First-principles data

HSE run on In2Al3P2As3 in Cm, neutral Al vacancy (next to 2 As and 2 P), 30-atom cell finished: calculated widest gap near the Fermi level = 1.669 eV, calculated gap between filled and empty levels = 0.000 eV